Calculated properties

| Formula | Space group | measured | Theory | Remark | Formation enthalpy [eV per atom] |
|---|---|---|---|---|---|
| In2Al3As5 (indium aluminum arsenide) | Imm2 | - | BLYP+D3(BJ) | doubtful: it includes the strain energy of another functional's geometry | -0.5 |
| Co4HfGa3 intermetallic | Im-3m | - | DFT-HSE06 | doubtful | -0.2 |
| KCd2AlS4 (potassium cadmium aluminum sulfide) | I-42m | - | DFT-HSE06 | - | -1.0 |
| TaTiW8 intermetallic | P-1 | - | LAK | doubtful: it includes the strain energy of another functional's geometry | 0.0 |
| Fe2InB2 (iron indium boride) | Cmmm | - | rVV10 | doubtful: it includes the strain energy of another functional's geometry | -0.1 |
| W2Mo2Si7Ge | I4mm | - | DFT-r2SCAN | - | -0.3 |
| LaRuCuB2 (lanthanum ruthenium copper boride) | I-4m2 | - | DFT-HSE06 | - | -0.3 |
| LiGa2Ge (lithium gallium germanide) | P4/mmm | - | DFT-PBEsol | - | -0.2 |
| Ba2TiPdO6 | Fm-3m | - | DFT (LDA) | doubtful: it includes the strain energy of another functional's geometry | -2.6 |
| CuZnAl4 intermetallic | I41/amd | - | DFT-HSE06 | doubtful: it includes the strain energy of another functional's geometry | 0.0 |
| LiScRhSb (lithium scandium rhodium antimonide) | F-43m | - | mBEEF | - | -1.0 |
| Cu2GeTe3 | Imm2 | Cu2GeTe3 (phase not stated): formation enthalpy = -92 kJ/mol, or -0.159 eV/atom (298 K, EMF) | DFT-r2SCAN | - | -0.1 |
| IrAsSe | P213 | - | DFT (LDA) | doubtful: it includes the strain energy of another functional's geometry | -0.6 |
| Sc3CoNiPt intermetallic | I4/mmm | - | rev-vdW-DF2 | doubtful: it includes the strain energy of another functional's geometry | -0.7 |
| HfNbC (hafnium niobium carbide) | Pmn21 | - | optB86b-vdW | - | -0.6 |
| Cu2HgSnSe2Te2 | Fmm2 | - | DFT-PBEsol | - | -0.2 |
| Sc2ZrPdCu2Al3 | Amm2 | - | DFT-PBEsol | - | -0.6 |
| CsRbThSrS4 | P2/m | - | DFT-r2SCAN | - | -2.1 |
| ErSF | P4/nmm | - | SOGGA | not the ground state; doubtful: it includes the strain energy of another functional's geometry | -2.8 |
| CsZn2 | Imma | - | DFT (LDA) | - | 0.2 |
| Fe4Al3Ge (iron aluminum germanide) | Im-3m | - | DFT-r2SCAN | - | -0.1 |
| Ba2Ag5BiSe5S | Cm | - | PET-MAD-S 1.6+D3(BJ) (machine-learned potential) | - | -0.9 |
| BaSrB2O5 | P1 | - | DFT-r2SCAN | - | -3.0 |
| Cs2Al2N2S | C2/m | - | DFT-PBEsol | - | -0.8 |